Calculated properties

PbZnTe2 (space group R3m) (+2% biaxial strain in the (0001) plane) was studied in PET-OMat-S+D3(BJ) (machine-learned potential), where its volume per atom equals 34.4 Å^3/atom.
BeCd₂SSe₂ (space group Imm2) was studied in r²SCAN, where its min. optical phonon freq. at Γ (imag. as negative) equals 38.49 cm^-1.
MnFe2MgN (space group P4/mmm) (+1% biaxial strain in the (001) plane) was studied in HSE06, where its density of electronic states g(E) within roughly 0.2 eV on either side of the Fermi level equals 0.265 states/eV per atom, its electron spin polarization in an energy window around EF equals -76.22 % and its maximum site-projected spin moment equals 3.119 Bohr magnetons.
Br₅IMoTl₂ (space group I4mm) was studied in LDA, where its density of electronic states g(E) within roughly 0.2 eV on either side of the Fermi level equals 0.580 states/eV per atom, its electron spin polarization in an energy window around EF equals 99.97 % and its maximum site-projected spin moment equals 1.585 Bohr magnetons.
Mg₂N₃P (space group Cmc2₁) (+1.2% uniaxial deformation along [010]) was studied in RS-DDH, where its calculated Eg^dir equals 6.438 eV.
When SiO2 (amorphous) is measured, the Young's modulus is 70 GPa (293 K). When SiO2 (amorphous, silica glass) is measured, the shear modulus is 31.2 GPa. pyrite-type silica (space group Pa-3) was studied in PBEsol, where its VRH shear modulus G equals 226.3 GPa, its polycrystalline Young's modulus (Hill) equals 553.1 GPa, its C11 equals 657.8 GPa, its C12 equals 168.3 GPa and its C44 equals 214.8 GPa.
Within PBEsol, Ta2MoSi2C5 (space group P3m1) (P3m1 order with 21% unlike pairs) is found to have a formation enthalpy of 0.14 eV atom⁻¹.
Fe₇Hf₄MnTa₄ (space group P-43m) was studied in PBEsol, where its volume per atom equals 14.3 Å^3/atom.
Cu₃Mo₄ (space group Fmmm) was studied in r²SCAN, where its maximum distance from Mo to its first-shell neighbors equals 3.031 angstrom.
Ag₂CuGaLa₄ (space group R-3m) was studied in r²SCAN, where its ρ_calc equals 7.030 g/cm3, its mean nearest-neighbour (NN) spacing equals 3.213 angstrom, its cell parameter a equals 5.328 angstrom, its length of lattice vector c equals 26.07 angstrom and its average nearest-neighbor distance at the 8-coordinate Cu site equals 3.223 angstrom.
Within LDA, C₇H₅BrO₂ (space group P2₁) is found to have a calculated band gap of 2.20 eV.
Within MACE-MPA-0 (machine-learned potential), Co₂CuGaTe₄ (space group I-42m) (remark: not the ground state) is found to have a C44 of 26.57 GPa, a Hill-averaged Poisson ratio of 0.311, an isotropic aggregate VP of 3.365 km s⁻¹, a vt (polycrystal) of 1.762 km s⁻¹ and a θD from the mean sound velocity of 197.4 K.